Calculated properties

free-standing (001) slab of polar orthorhombic (Pca21) HfO2 with 6 cation layers, c-axis polarization, per 26 Å² cell: 1 extra F⁻ on the positive side, 1 F in place of O on the negative side
functional: r²SCAN+rVV10
remark: not checked against measurements
out-of-plane distance between metal-ion layers 1 and 2, numbered from the positively poled face: 2.381 angstrom
out-of-plane distance between metal-ion layers 2 and 3, numbered from the positively poled face: 2.501 angstrom
out-of-plane distance between metal-ion layers 3 and 4, numbered from the positively poled face: 2.504 angstrom
out-of-plane distance between metal-ion layers 4 and 5, numbered from the positively poled face: 2.529 angstrom
out-of-plane distance between metal-ion layers 5 and 6, numbered from the positively poled face: 2.493 angstrom